Computed values

crystal & space group & method & computed direct gap Eg,dir [eV] \\
\hline
TiZr2SSe5 & Cm, no. 8 & HSE06+D3(BJ) & 0.764 \\